* Cs2Hf(BO3)2 [R-3m]: r²SCAN shear modulus 34 GPa, Young's modulus of elasticity 81 GPa
* MgHf2 [I4/mmm]: r²SCAN shear modulus 46 GPa, Young's modulus of elasticity 114 GPa
* Hf2N (dihafnium nitride) [Pnnm]: r²SCAN shear modulus 119 GPa, Young's modulus of elasticity 298 GPa
* chalcopyrite ZnSiP2 [I-42d]: r2SCAN+rVV10 shear modulus 60 GPa, Young's modulus of elasticity 149 GPa
* Pt2SnBi3 intermetallic [P21]: r2SCAN+rVV10 shear modulus 25 GPa, Young's modulus of elasticity 69 GPa
* ordered Mg2.5Zn0.5N2 [Pmmn]: r2SCAN+rVV10 shear modulus 67 GPa, Young's modulus of elasticity 171 GPa
* SrTi2As2O [P4/mmm]: PBEsol shear modulus 32 GPa, Young's modulus of elasticity 86 GPa
* tetragonal zircon BVO [I41/amd]: r²SCAN shear modulus 38 GPa, Young's modulus of elasticity 103 GPa